Simulation summary

Crystal; Space group; System; experiment; Method; Remark; Result
Ca2SnGeTe4; P2/m, #10; -; -; r²SCAN; -; "lattice parameter a 7.714 Å; unit-cell parameter b 4.448 Å; lattice constant c 7.774 Å"
ZrNb3V8; P3m1, #156; -; -; r²SCAN; -; N(E) within ~0.4 eV of EF 1.181 states/eV per atom
Ru2IrRhCo; C2/c, #15; -; -; PET-OMat-S (machine-learned potential); -; "GH 163.3 GPa; modulus of elasticity (Hill average) 405.5 GPa; highest zone-center phonon frequency of the computed cell 229.6 cm^-1; mixing enthalpy with respect to Immm Ru2Rh2Co and Immm Ru2Ir2Co -5.03 meV/atom; Poisson's ratio from the Hill-averaged bulk and shear moduli 0.242; longitudinal sound speed in the polycrystalline material 5.895 km s⁻¹"
La6PtSe5; C2/m, #12; neutral O interstitial, 36-atom host supercell, chemical potentials taken from the elemental phases; -; MACE-MPA-0 (machine-learned potential); -; E_f -4.2 eV
SiO2; Ibam, #72; -; SiO2 (α-tridymite): formation enthalpy -909.06 kJ/mol, or -3.1406 eV/atom (298 K); MACE-MPA-0 (machine-learned potential); -; enthalpy of formation -3.0 eV per atom
VCr5 (010); Cmmm, #65; 6.0 Å thin film; -; HSE; -; N(E) within ~0.2 eV of EF 0.678 states/eV per atom
Cd3SSe2; P31m, #157; substitutional Te impurity at the Se site (site 2 of 2), 1 of 12 replaced; -; PET-OMat-S (machine-learned potential); -; substitution energy E_sub 0.4 eV
K3BiAs6Se12; P-3, #147; neutral H interstitial, periodic cell with 44 atoms; -; GGA-PBEsol; doubtful: the moment doesn't fit the electron count, so bands are partly filled on this k-mesh; "net spin magnetic moment per cell 0.510 Bohr magnetons; largest atomic spin magnetic moment 0.063 Bohr magnetons"
Fe6Co2PtNi; P4mm, #99; substitutional Al impurity at the Fe site (next to 8 Fe), 8.33% Al doping; -; r²SCAN; -; "N(E) within ~0.4 eV of EF 0.535 states/eV per atom; spin polarization P close to the Fermi level -48.86 %; net spin magnetic moment per cell 40.19 Bohr magnetons; largest atomic spin magnetic moment 3.107 Bohr magnetons"
In2SnSe; I-42d; (110) surface, 9.0 Å film; -; GW (G0W0 from PBEsol); -; theoretical VBM–CBM gap 1.2 eV
ZrGe (110); Pnma, #62; 6.8 Å thin film; -; HISS+SOC; doubtful: it includes the strain energy of another functional's geometry; E_surf 1.6 J/m^2
Ca2NbNi3As4; C222; P substituting for As (site 3 of 3), 1 in 12; -; PET-OMAD-S (machine-learned potential); -; substitution energy E_sub -0.5 eV
InAl3P3As; Pmm2; -; -; HSE; -; "theoretical largest energy gap near the Fermi level 2.057 eV; theoretical HOMO-LUMO gap 2.057 eV"
AgInSe2 (11-20); R3m, #160; 8.6 Å thin film; -; vdW-DF-C09; doubtful: it includes the strain energy of another functional's geometry; E_surf 0.4 J/m^2
ordered GaP0.75Sb0.25; P1, #1; substitutional Te impurity at the Sb site, 1 of 4 replaced; -; LDA; doubtful: it includes the strain energy of another functional's geometry; substitution energy E_sub 0.4 eV
Co4Pd4PtNi4; I4/m; -; -; PET-OMat-S (machine-learned potential); -; cell volume per atom 13 Å^3/atom
Mg6Sn5Bi; C2/m; Ge substituting for Sn (site 3 of 3), 1 in 10; -; LDA; doubtful: it includes the strain energy of another functional's geometry; substitution energy E_sub 0.2 eV
Li2Ba2SbBi; P-6m2; As substituting for Bi, 1 in 4; -; r²SCAN; -; "lattice parameter a 4.918 Å; lattice constant c 9.195 Å; average nearest-neighbor distance at the 3-coordinate dopant site 2.681 Å; atomic volume change ΔΩ/Ω0 -2.342 %"
GaScInN3; Cc, #9; -; -; vdW-DF-cx; doubtful: it includes the strain energy of another functional's geometry; mixing enthalpy with respect to Imm2 GaIn2N3 and Imm2 GaSc2N3 -5.520 meV/atom
Cd2HgS3; P3m1; neutral Cd vacancy (site 2 of 2), 24-atom cell, from the pure elements; -; GGA-PBEsol; -; E_f 3.7 eV
TaCo2; Fd-3m, #227; substitutional Mo impurity at the Ta site, 1 of 8 replaced; -; GGA-PBEsol; -; "lattice parameter a 6.630 Å; average nearest-neighbor distance at the 16-coordinate dopant site 2.763 Å; atomic volume change ΔΩ/Ω0 -0.606 %"
Ti2RhN (11-20); R-3m, #166; 8.7 Å thin film; -; MACE-MPA-0 (machine-learned potential); -; E_surf 2.2 J/m^2
Rb2ScAgF6; I4/mmm; O substituting for F, 1 in 18; -; r²SCAN; -; "lattice parameter a 6.155 Å; lattice constant c 8.833 Å; d_avg (doped site to nearest atom) 1.958 Å; atomic volume change ΔΩ/Ω0 -2.578 %"
InGaAl2O6 (100); C2/c, #15; 8.0 Å thin film; -; r²SCAN; -; VBM depth below vacuum 7.7 eV
Ca2PtAl3; R-3m, #166; -; -; r²SCAN; -; "lattice parameter a 5.515 Å; lattice constant c 13.46 Å"
ZnC4H2O4; C2/c, #15; substitutional P impurity at the C site (next to 1 H), 1 of 16 replaced; -; GGA-PBEsol; -; substitution energy E_sub 1.3 eV
HfWSi2C4; Cm, #8; -; -; GGA-PBEsol; -; cell volume per atom 12 Å^3/atom
Ti10B5CSi4; Pm, #6; -; -; PET-MAD-S 1.6 (machine-learned potential); -; cell volume per atom 13 Å^3/atom
Ca3YAl8; P3m1, #156; neutral Al-on-Ca antisite defect (next to 12 Al, 1 Ca and 3 Y), periodic cell with 36 atoms; -; r²SCAN; -; N(E) within ~0.4 eV of EF 0.495 states/eV per atom
Zr2Ti4CrN7; I4/mmm, #139; -; -; r²SCAN; not the ground state; "elastic stiffness constant C13 114.2 GPa; elastic stiffness constant C33 538.0 GPa; elastic stiffness constant C44 146.1 GPa; largest atomic spin magnetic moment 2.564 Bohr magnetons; Poisson's ratio from the Hill-averaged bulk and shear moduli 0.225"
HfZrCoSi2 (010); C2/m, #12; 5.8 Å thin film; -; GGA-PBEsol; -; electron work function 4.2 eV
Ca3PtPd2Ni6; C2/m, #12; substitutional Ag impurity at the Ni site, 1 of 18 replaced; -; HSE; doubtful: it includes the strain energy of another functional's geometry; substitution energy E_sub 0.2 eV